DFT results

Compound & Space group & Case & Theory & Remark & Result & measured \\
\hline
Ag16Cd7MoSi8O32 & P1 & - & r2SCAN & - & magnetic moment 0.0 μB per atom & - \\
TiMn$_2$ & P6$_3$/mmc, No. 194 & (0001) slab & r2SCAN & - & work function 3.4 eV & - \\
LaPt2Si2 & P4/nmm & - & r2SCAN & - & formation energy -1.2 eV per atom & - \\
Na$_6$Pb$_3$P$_4$S$_{16}$ & R3m, No. 160 & - & derived from HSE06, and from the study of self-trapping (r2SCAN, with the carrier's self-interaction removed), with any spin-orbit correction & - & calculated band gap, with any spin-orbit shift, less the depth of the self-trapped hole's level 1.84 eV & - \\
CdTi3N2 & P63/mmc & - & r2SCAN & - & formation energy -1.4 eV per atom & - \\
CaGa$_2$S$_4$ & Cccm, No. 66 & - & HSE06 & - & calculated band gap 3.8 eV & CaGa2S4 (orthorhombic, Fddd): band gap = 4.2 eV \\
Rh$_7$MoSe$_{36}$Cl$_{24}$ & P1, No. 1 & - & HSE06 & - & calculated least direct gap 2.16 eV & - \\
Mg$_{18}$Hg$_{17}$ZnS$_{36}$ & C2, No. 5 & - & r2SCANh & - & formation energy -1.0 eV per atom & - \\
Ag5Sb & Cmmm & - & r2SCAN+rVV10 & - & formation energy 0.0 eV per atom & - \\
sinhalite (MgAlBO$_4$) & - & - & QSGW & - & calculated band gap 11.5 eV & - \\
alpha-NiS & P63/mmc & interstitial N & r2SCAN & - & volume that one added N atom takes up 9.3 Å³; change of the cell's net moment with one N atom added 0.93 μB & - \\
Mo36CuGa18C18 & Amm2 & no spin & r2SCAN & - & density 8.60 g/cm³; cohesive energy 5.51 eV/atom; states at Fermi level 0.499 per eV per atom & - \\
MnCo10B3 & Fm-3m & (111) surface & r2SCAN & on the Co side of (111), with the saddle 0.25 eV below the gas & barrier to splitting gaseous H2O in r2SCAN 0.00 eV & - \\
ScSiTe$_3$ & P$\bar{3}$1m, No. 162 & - & r2SCAN with spin-orbit coupling & - & split-off energy of the valence edge in r2SCAN 0.798 eV; spin splitting at the valence edge in r2SCAN 0.000 meV; linear coefficient of the valence edge's spin splitting in r2SCAN 0.00 eV Å; share of Rashba's pattern in the valence edge's spins in r2SCAN 0.00 %; spin splitting at the conduction edge in r2SCAN 0.000 meV & - \\
CdGa2Se2 & R-3m & (0001) surface & band alignment in G0W0 (on r2SCAN's bands) & - & ionisation energy by G0W0 5.27 eV; electron affinity by G0W0 4.27 eV; barrier for holes from GaAs by G0W0 at the most stable face -0.46 eV; limiting barrier from GaAs by G0W0 -0.46 eV; barrier for electrons from GaAs by G0W0 at the most stable face -0.10 eV & - \\
Ag2CdSnSe3S & Cm & (010) surface & r2SCAN+rVV10 & perhaps lowered by a distortion & surface energy 0.5 J/m² & - \\